Computed values

- SrSb (space group P-62m): r2SCAN theoretical density 4.61 g/cm³, signed distance to the hull of all other phases (positive above) -22 meV per atom, E_coh 3.34 eV atom⁻¹
- NiVO4 (space group C2/m): r2SCAN theoretical energy gap 0.00 eV
- MnPt5 (space group Cmmm): r2SCAN K_0 239 GPa
- SrBiMnFeO6 (space group R3): r2SCAN+U mean free path at which the normalized cumulative κ_ph reaches 0.5 at 300 K in r²SCAN+U BTE calculations 56.0 nm, Γ_4ph/Γ_total of heat-carrying phonons at 300 K (r2SCAN+U, BTE) 10.7 %
- NdGaO3 (space group Pnma): PBEsol, with HSE06's band energies acoustic phonon contribution to electron resistivity (to the nearest 5%) 5 %, τ_m (electrons) 30 fs, μ_n from full matrix elements, maximum over axes 130 cm²/(V s), magnitude of the Seebeck coefficient at an electron concentration of 10¹⁸ cm⁻³ in that model 340 μV/K, electron density-of-states effective mass (HSE06) 0.45 mₑ, μ(m*_DOS/m_0)^(3/2) for electrons 35 cm²/(V s)
- Ca2Pt3Sb4 (space group I4/mmm): r2SCAN magnetization M 0.00 μB/atom
- Cd3BeS4 (space group Pmn2_1), temperature: 300: r2SCAN lattice contribution to the c-axis thermal conductivity at 300 K from Boltzmann transport theory at the r2SCAN level 5.85 W/(m·K), κ_L(isotopically pure)/κ_L(natural) − 1 (r2SCAN, 300 K) 2.75 %
- TbCuO2 (space group R-3m): r2SCAN (remark: 4f moments left out) magnetization M 0.00 μB/atom